Task: estimate the rev-vdW-DF2 result for an ordered monolayer of the carboxylic acid C9H18O2 (R-COOH → RCOO* + ½ H2, R = octyl) on bare TiC(100) (4.29 molecules per nm², 2 per cell).
Answer: number of tail bonds in the gauche conformation 0 per cell, mean number of surface anchoring bonds 2 per molecule and mean bond length between adsorbate O and surface Ti 2.06 Å